optPBE-vdW predicts that Al₄AsTe₃ (#139) has a N(E) within ~0.2 eV of EF of 0.328 states/eV per atom.
LDA gives Sr2NbO4 (I4/mmm) (+2% uniaxial strain along [110]) a N(E) within ~0.2 eV of EF of 0.413 states/eV per atom.
WC gives YMgAl4 (F-43m) a N(E) within ~0.2 eV of EF of 0.704 states/eV per atom.
HSE06 predicts that HfZrCTe (#186) has a N(E) within ~0.2 eV of EF of 0.191 states/eV per atom.